Q: What does DFT (PBEsol) give for HfNi6Al (P-6m2)?
A: The c44 is 60.66 GPa, the Hill-averaged Poisson ratio is 0.339, the aggregate compressional wave velocity VP is 5.480 km s⁻¹, the shear sound speed (polycrystalline) is 2.703 km s⁻¹ and the elastic-constant Debye temperature TD is 397.4 K.